crystal, system, method, remark, result
2-atom Sn cluster on H-passivated Si(111) with one H per surface Si atom, "lowest form found, unreacted with the surface", HSE06+D3(BJ)//r2SCAN+rVV10, the same calculation in r2SCAN+rVV10 missed its lab check; rests on an intact structure that is metastable against reacting with the surface, binding energy per atom relative to isolated adatoms (positive = bound) 0.79 eV; energy cost of splitting off one atom as an isolated adatom 1.58 eV; average energy per atom needed to remove all atoms of the cluster from the surface to vacuum as free atoms 1.71 eV
the gas-phase protolysis MoOCl4 + N2H4 → MoO(NH2NH)Cl3 + HCl, -, PW6B95-D3(BJ)//ωB97X-D3(BJ), the same calculation in ωB97M-V missed its lab check on activation energies, enthalpy of the singlet transition state relative to the separated reactants at 298 K -30.3 kJ/mol